[r2SCAN+rVV10] a 2-atom Zn cluster on bare α-Al2O3(0001), unreacted with the surface (remark: this method missed its lab check; may include a change of the surface itself; a much lower form may have been missed): energy of the heaped or upright form less the flat-lying form = 1.61 eV
[RPBE//rev-vdW-DF2] Ir(CH₂CHCH₂)(CH₂CHCH)/Ir(111) (remark: the same calculation in rev-vdW-DF2 missed its lab check): reaction energy of formation from solid iridium, gaseous CH₄ and gaseous H₂ = 6.97 eV
[harmonic transition-state theory on optB88-vdW//rev-vdW-DF2] the reaction C2* → 2 C* on Si-terminated TaSi2(10-12) (remark: the same calculation in rev-vdW-DF2 missed its lab check on barriers; the saddle has no imaginary mode on a rigid slab): log10 of the forward rate coefficient in s⁻¹ at 200 °C = 0.5, log10 of the forward rate coefficient in s⁻¹ at 300 °C = 2.7, log10 of the forward rate coefficient in s⁻¹ at 400 °C = 4.3
[HSE06 on r2SCAN geometries] melt-quenched amorphous InGaZnO₄ (quench rate 3 K/ps), O atom (bonded to 1 In, 1 Ga and 2 Zn; 2.98 Å from the defect) at an O vacancy (charge 0; the missing O was bonded to 1 In and 2 Ga; nearest metals Ga at 1.5 Å, Ga at 1.7 Å, In at 2.4 Å, In at 3.2 Å and Ga at 3.6 Å) (remark: such values missed their lab check; a learned potential made the glass): ¹⁷O quadrupolar coupling constant C_Q = 3.28 MHz
[r²SCAN] InAs (F-43m) with Te on 1.56% of the As sites (2.8×10²⁰ cm⁻³), periodic array of neutral dopants, at the undoped r2SCAN+rVV10 lattice, no spin-orbit coupling (remark: the same calculation in HSE06 missed its lab check; the sampled k-points may miss some valleys): optical bandgap increase of the undoped host with as many excess electrons in a homogeneous neutralizing background = 1.287 eV, optical effective mass of the undoped host with the same number of electrons added in a jellium background = 0.233 m_e, unscreened plasma energy ħω_p of the undoped host at the same electron density in jellium = 1.28 eV
[rev-vdW-DF2] Mn_6 cluster on monolayer MoS₂, lowest-energy structure found, unreacted with the surface (remark: the same calculation in r2SCAN+rVV10 missed its lab check): island binding energy per atom with respect to well-separated adatoms (> 0 if bound) = 1.10 eV, reaction energy for cluster(N) → cluster(N−1) + isolated adatom, all adsorbed = 1.07 eV, Eb = (E_slab + n E_atom − E_cluster/slab)/n = 2.08 eV
[rev-vdW-DF2] cyclo[C(CH₂CH₃)CH₂CH₂CH₂CH₂]* → cyclo[C(CH₂CH₃)CH₂CH₂CH₂CH]* + H* on Ru(101̄1): TS C···H distance (bond cleavage) = 1.44 Å, magnitude of the TS imaginary frequency with the slab atoms held fixed = 448 cm⁻¹, net Bader charge on the adsorbate in the activated complex = -0.13 e, ZPE correction to the forward barrier = -0.08 eV
[rev-vdW-DF2//r2SCAN+rVV10] GaN(0001) surface with spectator H adatoms away from the reaction site, reaction OH* + H* → O* + H2(g) (elimination from an adsorbed fragment; the group's H leaves with the other site's H) at two neighbouring top atoms (Ga-OH and Ga-H), 0.75 ML H coverage, 1.05 nm² surface cell (remark: not checked against measurements; the surface rearranged as it relaxed): energy of reaction to the separated products = 1.08 eV, reaction energy to the adsorbed products, before desorption = 1.01 eV, energy of desorption of the gaseous product = 0.08 eV
[PBE0-D3(BJ)//ωB97X-D3(BJ)] dissociative electron ionisation of an isolated CuFCl molecule into CuF⁺, atomic chlorine and 2 outgoing electrons (remark: not checked against measurements): 0 K thermochemical threshold energy = 13.29 eV
[B3LYP-D4/C-PCM] third transition state in the aqueous cleavage of the Ge-O bond of Ge(OH)3-OH by H2O2 (keeping its O-O bond), 3 further explicit waters, etchant at 1 mol/L, associative path; at this point: Ge-O breaks: germanium–oxygen separation along the bond to the leaving group = 2.755 Å, imaginary frequency magnitude = 65 cm⁻¹
[DLPNO-CCSD(T)/CBS//B3LYP-D4 plus ωB97M-V/SMD solvation] the aqueous cleavage of the Si-Ge bond of SiH2(OH)-GeH3 (a cluster model of SiGe) by HF, 3 further explicit waters, etchant at 1 mol/L, associative path (remark: this method missed its lab check; the change with temperature is unreliable; ωB97M-V's barriers for Ge and SiGe are far above those from measured etch rates): log10 of the Eyring rate constant per bond (s⁻¹) at 80 °C and 1 M etchant = 1.1
[optB88-vdW//rev-vdW-DF2] reaction Ru(dmbd)* → Ru(CH3C(CH2)C(CH2)CH2)* + H* on Al-terminated RuAl(100), dmbd: 2,3-dimethylbutadiene (remark: this method puts whole depositions too far uphill): reaction energy at infinite separation of the adsorbed species = 0.27 eV
[HSE06 on r2SCAN geometries] amorphous In-Ga-Zn oxide (In:Ga:Zn = 2:1:1), O atom (bonded to 2 In and 2 Zn; 3.28 Å from the defect) at interstitial H (charge +1; as a hydroxyl; nearest metals In at 2.6 Å, In at 2.8 Å, Ga at 2.8 Å, In at 2.9 Å and Ga at 3.1 Å) (remark: such values missed their lab check; a learned potential made the glass): ¹⁷O quadrupolar coupling constant C_Q = -2.48 MHz
[PBEsol ΔSCF on r2SCAN+rVV10 geometries] hydroxylated monoclinic HfO2(-111), with 2.3 terminal OH and 2.3 bridging OH per nm², Cl atom (bonded to B, and to Hf of the surface; one of 2 alike) of intact adsorbed BCl3, coverage 0.76 per nm² (remark: its lab check passed, but had no case like this; a bond of the surface opens): binding energy Eb of the chlorine 2p3/2 level with respect to the vacuum level of the surface without adsorbates (calibrated to one measured line) = 204.14 eV
[r2SCAN+rVV10//rev-vdW-DF2] CH₂CCH(ads) on TiN(100) with N/Ti termination (remark: the same calculation in rev-vdW-DF2 missed its lab check): formation energy referenced to gas-phase CH₄ and H₂ = 4.38 eV
[r2SCAN+rVV10] pristine Cu(111), reaction Ru(tmm)(CO)3 → Ru(tmm)(CO)2* + CO* (Ru(tmm)(CO)3 = tricarbonyl(trimethylenemethane)ruthenium) at a full inhibitor layer of benzenethiol (bound by PhSH → C6H5S* + ½ H2; 5.4 per nm²), less one molecule per cell,, A = 1.48 nm² per cell (remark: the inhibitors move aside, over an unknown barrier): reacting Ru–C bond distance at the saddle point = 2.53 Å, reacting C–Cu bond distance at the saddle point = 1.86 Å
[DD-PBE0] O-site N in amorphous In-Zn mixed oxide ([In]:[Zn] = 1:1), where the host O had one 1.95 Å bond to Zn and two bonds to In of 2.05 and 2.11 Å (remark: a learned potential made the glass; not checked against measurements, and a related check on crystals missed; one site in one model): reaction energy for filling the oxygen vacancy with ½N₂ (charge state 0 → -1, Fermi level at the CBM, negative if favorable) = 0.70 eV, reaction energy for filling the oxygen vacancy with ½N₂ (charge state +2 → -1, Fermi level at the CBM, negative if favorable) = 0.16 eV
[r2SCAN+rVV10//rev-vdW-DF2] surface reaction BH₂F_ads → BHF_ads + H_ads on single-crystal Mo(111) (remark: the same calculation in rev-vdW-DF2 missed its lab check): activation energy from the adsorbed reactant = 0.21 eV, transition-state energy relative to the gas-phase reactant = -2.03 eV
[r2SCAN-D4//ωB97X-D3(BJ)] gaseous HSCH2CH2SH, name: 1,2-ethanedithiol (remark: this method's mean absolute error is over its lab check's limit): VIE = 8.75 eV
[r2SCAN molecular dynamics] SiGe (space group F-43m), recoiling Si atom, bonded to 4 Ge, 144-atom cell at 0 K, kicked along [0.27 -0.77 1], 48° from pointing at a bonded neighbour, on a line that passes 1.0 Å from the Si atom 3.8 Å ahead, one trajectory after a recoil of 11.9 eV: kinetic energy of the primary knock-on atom at 416.84 fs = 0.13 eV
[r2SCAN ΔSCF] Ti₃AlC(001)/m-HfO₂(001)/Ti₃AlC(001) MIM structure, C atom (bonded to 6 Ti at 2.04 to 2.16 Å; 4.0 Å from the defect's centre; 2.0 Å into the electrode from the electrode's outer plane) at a C vacancy (2.0 Å into the electrode from the electrode's outer plane) in a stack (remark: atoms' shifts narrowly missed their lab check; one small model of the interface; the stack's own moments are left out): C 1s core-level shift (CLS) referenced to the same atom in the defect-free cell = 0.04 eV
[scalar-relativistic ωB97M-V] isolated system of one neutral helium atom and one neutral rhenium atom, collision treated classically, repulsive wall only, lowest state found, as a function of relative translational energy (remark: not checked against measurements): momentum-transfer cross section at 100 eV = 1.72 Å², momentum-transfer cross section at 300 eV = 0.907 Å², momentum-transfer cross section at 1000 eV = 0.392 Å², momentum-transfer cross section at 3000 eV = 0.158 Å²
[ωB97M-V//ωB97X-D3(BJ)] dissociative electron attachment to gas-phase MoCl₄ yielding MoCl₃⁻ + Cl (remark: not checked against measurements): 0 K thermochemical threshold energy = 0.78 eV
[ωB97M-V//ωB97X-D3(BJ)] the reactant complex of the gas-phase ligand exchange TaCl5 + Al(C2H5)3 → Ta(C2H5)Cl4 + Al(C2H5)2Cl, singlet (remark: not checked against measurements): relative enthalpy ΔH at 298 K (isolated reactants taken as zero) = -38.9 kJ/mol
[r²SCAN] amorphous In-Ga-Zn-O (In:Ga:Zn = 1:1:2), H atom (neighbours Zn at 1.80 Å (which has 3 O), In at 1.80 Å (3 O); nearest O at 2.85 and 2.96 Å) at an O vacancy holding two H (charge +2; as one H on metal and a hydroxyl; the missing O was bonded to 1 In, 1 Ga and 2 Zn; nearest metals In at 2.0 Å, Zn at 2.2 Å, Zn at 2.4 Å, Ga at 2.6 Å and Zn at 3.5 Å) (remark: such values missed their lab check, which had only other elements; a learned potential made the glass; includes a lasting rearrangement of the glass): C_Q(²H) = 0.053 MHz, ηQ = 0.48
[ωB97M(2)//PBE0-D3(BJ)] gas-phase reaction BiH2(SH) → BiH + H2S (remark: not checked against measurements; the products need a change of spin): enthalpy of activation, ΔH‡, at T = 298 K for one step = 124.1 kJ/mol
[CCSD(T)//ωB97X-D3(BJ)] the gas-phase dissociation SeF4 → SeF3 + F (remark: not checked against measurements): D_0 = 3.98 eV
[transition-state theory on ωB97M(2)//PBE0-D3(BJ)] gas-phase reaction GaH2(OiPr) → GaH3 + Me2CO (remark: not checked against measurements; the saddle lies below the separated products): lg(k∞/s⁻¹) at T = 200 °C = -0.1, lg(k∞/s⁻¹) at T = 300 °C = 2.2, lg(k∞/s⁻¹) at T = 400 °C = 3.8
[HSE06] diamond-cubic Ge, Mn_Ge, most stable geometry for each charge state: E(-1/-2) - E_VBM = 0.36 eV, rate of change with pressure of ET − EV for the (-1/-2) level = 16 meV/GPa, pressure derivative of the (-1/-2) level depth below the conduction-band minimum = 35 meV/GPa; vs experimental value: Ge (Fd-3m): defect level above the valence band 0.16 eV (for Mn, first level of double acceptor)
[r²SCAN] CuS2 (space group Pa-3), r2SCAN structure: vF (Fermi-surface average) = 5.10 ×10⁵ m/s
[r2SCAN+rVV10] P42/nmc-phase Hf₀.₅Zr₀.₅O₂ whose cation sites are 12.5% Y and whose O sites are 3.12% vacant, the vacancies compensating the dopant, epitaxially strained to the (001) plane of the polar phase at 0% biaxial strain, in its own lowest-energy orientation, single Hf₁₄Zr₁₄Y₄O₆₂ SQS (remark: the tetragonal cell is distorted, and is tetragonal only on average): mean Born dynamical charge of Y = 3.94 e, mean Born dynamical charge of Hf = 5.20 e, mean Born dynamical charge of Zr = 5.30 e, mean Born dynamical charge of O = -2.63 e
[PBEsol] Sn-doped rutile TiO₂ (5 Sn replacing Ti in 8 formula units), one fully relaxed SQS cell, Imm2, axes of the ideal rutile cell, a ≤ b (remark: the same calculation in PBEsol on the r2SCAN+rVV10 structure missed its lab check): optical relative permittivity parallel to a = 5.17, optical dielectric constant along the b axis = 5.17, high-frequency dielectric constant along c = 6.01